Simulation summary

1. Sr2Pd2Bi3 (Cmcm): r²SCAN+rVV10 distance between the nearest palladium and bismuth atoms 2.77 Å, distance between the nearest strontium and palladium atoms 3.15 Å, distance between the nearest strontium and bismuth atoms 3.37 Å
2. K3Ga2(PO4)3 (Pna21): DFT (r2SCAN) distance between the nearest phosphorus and oxygen atoms 1.49 Å, distance between the nearest gallium and oxygen atoms 1.81 Å, distance between the nearest potassium and oxygen atoms 2.65 Å
3. Cs3Ge2I4Cl3 (Imm2): r²SCAN+rVV10 distance between the nearest germanium and chlorine atoms 2.66 Å, distance between the nearest germanium and iodine atoms 2.83 Å, distance between the nearest cesium and chlorine atoms 3.67 Å, distance between the nearest cesium and iodine atoms 3.77 Å
4. ScPd2Zn2 (R-3m): DFT (r2SCAN) distance between the nearest palladium and zinc atoms 2.66 Å, distance between the nearest scandium and palladium atoms 2.71 Å
5. CsUWO6 (Imma): r²SCAN+U distance between the nearest tungsten and oxygen atoms 1.91 Å, distance between the nearest uranium and oxygen atoms 2.12 Å, distance between the nearest cesium and oxygen atoms 3.33 Å
6. CeCoSnH2 (P63/mmc): DFT (r2SCAN) distance between the nearest cobalt and hydrogen atoms 1.58 Å, distance between the nearest cobalt and tin atoms 2.51 Å, distance between the nearest cerium and hydrogen atoms 2.58 Å
7. NbRuRhZn (F-43m): DFT (r2SCAN) distance between the nearest niobium and rhodium atoms 2.66 Å, distance between the nearest niobium and ruthenium atoms 2.66 Å, distance between the nearest ruthenium and zinc atoms 2.66 Å
8. BaLaCoTaO6 (Cm): r²SCAN+U distance between the nearest tantalum and oxygen atoms 1.95 Å, distance between the nearest cobalt and oxygen atoms 2.10 Å, distance between the nearest lanthanum and oxygen atoms 2.43 Å, distance between the nearest barium and oxygen atoms 2.61 Å
9. K2H4TeO6 (C2/c): r²SCAN+rVV10 distance between the nearest hydrogen and oxygen atoms 1.00 Å, distance between the nearest tellurium and oxygen atoms 1.87 Å, distance between the nearest potassium and oxygen atoms 2.71 Å
10. La4SnCSb (Cmcm): DFT (r2SCAN) distance between the nearest lanthanum and carbon atoms 2.42 Å, distance between the nearest lanthanum and tin atoms 3.24 Å, distance between the nearest lanthanum and antimony atoms 3.41 Å
11. La5YN4 (C2/m): DFT (r2SCAN) distance between the nearest lanthanum and nitrogen atoms 2.43 Å, distance between the nearest yttrium and nitrogen atoms 2.48 Å
12. ScRuAl5 (P4/mmm): DFT (r2SCAN) distance between the nearest ruthenium and aluminum atoms 2.49 Å, shortest Al–Al distance 2.69 Å, distance between the nearest scandium and aluminum atoms 2.91 Å
13. PbPt(SO4)2 (C2/m): DFT (r2SCAN) distance between the nearest sulfur and oxygen atoms 1.45 Å, distance between the nearest platinum and oxygen atoms 2.02 Å, distance between the nearest lead and oxygen atoms 2.57 Å
14. SrYbZn2O2S2 (P3m1): DFT (r2SCAN) distance between the nearest zinc and oxygen atoms 1.89 Å, distance between the nearest ytterbium and oxygen atoms 2.31 Å, distance between the nearest strontium and oxygen atoms 2.36 Å, distance between the nearest zinc and sulfur atoms 2.38 Å
15. C11H11F3N2O3S (P-1): r²SCAN+rVV10 distance between the nearest carbon and hydrogen atoms 1.08 Å, distance between the nearest carbon and nitrogen atoms 1.32 Å, distance between the nearest carbon and fluorine atoms 1.33 Å, shortest C–C distance 1.38 Å, distance between the nearest oxygen and sulfur atoms 1.42 Å, distance between the nearest carbon and oxygen atoms 1.43 Å
16. Sr3Pa2PuP6 (C2/m): r²SCAN+rVV10 distance between the nearest protactinium and phosphorus atoms 2.79 Å, distance between the nearest plutonium and phosphorus atoms 2.89 Å, distance between the nearest strontium and phosphorus atoms 3.03 Å
17. WPd3Pt4 (I4/mmm): DFT (r2SCAN) distance between the nearest palladium and platinum atoms 2.71 Å, distance between the nearest tungsten and platinum atoms 2.71 Å, shortest Pd–Pd distance 2.79 Å
18. LaTl2Sn (P4/mmm): DFT (r2SCAN) distance between the nearest lanthanum and tin atoms 3.39 Å, shortest Tl–Tl distance 3.39 Å
19. Zr3Rh3Zn2 (P63/mcm): DFT (r2SCAN) shortest Zn–Zn distance 2.63 Å, distance between the nearest zirconium and rhodium atoms 2.69 Å
20. Nb3Al3N (Fd-3m): DFT (r2SCAN) distance between the nearest niobium and nitrogen atoms 2.22 Å, shortest Al–Al distance 2.56 Å
21. N3S4O2F (P21/c): r²SCAN+rVV10 distance between the nearest sulfur and oxygen atoms 1.42 Å, distance between the nearest nitrogen and sulfur atoms 1.56 Å, distance between the nearest sulfur and fluorine atoms 1.58 Å
22. YMnB (P4/nmm): r²SCAN+rVV10 distance between the nearest manganese and boron atoms 2.11 Å, distance between the nearest yttrium and boron atoms 2.81 Å
23. LaPd2Au4 (I4/mmm): DFT (r2SCAN) shortest Pd–Pd distance 2.72 Å, shortest Au–Au distance 2.77 Å, distance between the nearest lanthanum and gold atoms 3.01 Å
24. CuMoO4 (P21/c): r²SCAN+U distance between the nearest molybdenum and oxygen atoms 1.71 Å, distance between the nearest copper and oxygen atoms 1.90 Å